Computed values

1. sphalerite zinc selenide, (V_Se + N_Se) complex, charge state -1, Cs symmetry: PBEsol at r2SCAN's lattice (remark: the structure may be metastable in r2SCAN) mean distance from N to 4 Zn neighbours (for the defect's N, 64-site cell, one k-point) 1.964 Å